Simulation summary

We ran r2SCAN on a (10-3)-oriented surface of monoclinic Ti3VMo (P21/m, monoclinic) and found that its surface energy per unit area is 2.2 J/m².